DFT results

Crystal & Symmetry & Functional & Remark & Formation enthalpy [eV/atom] \\
\hline
Ti₃Cu & Pm3̄n & AM05 & doubtful: it includes the strain energy of another functional's geometry & -0.06 \\
Au₃Ge & Pm3̄m & r²SCAN+D3(BJ)+SOC & - & 0.18 \\
hexagonal Y2O2S & P-3m1 & DFT-PBEsol & - & -3.30 \\
ordered Ga₀.₇₅Al₀.₂₅P₀.₅Sb₀.₅ & P3m1 & PET-MAD-S 1.6 (machine-learned potential) & - & -0.33 \\